DFT results

## rhombohedral KSbTe$_2$ [R$\bar{3}$m]
DFT-PBEsol results
G$_{VRH}$: 16.34 GPa
VRH Young's modulus: 41.19 GPa
c$_{11}$: 54.42 GPa
c$_{12}$: 14.22 GPa
c$_{13}$: 19.12 GPa